Computed values

Calculations on orthorhombic W2MoSi6 (space group C222, no. 21) (+3% biaxial strain parallel to (001), zero out-of-plane strain) with PBE yield an avg. NN distance rNN of 2.593 angstrom, a shortest bond length from W to its first coordination sphere of 2.609 angstrom and a largest W–ligand distance in the first coordination shell of 2.764 angstrom.